Computed values

Crystal	Functional	Interface energy [J/m^2]
Y2In/AlN (000-1) Schottky junction	r2SCAN	1.32
CoSi/diamond (100) Schottky junction	r2SCAN	4.09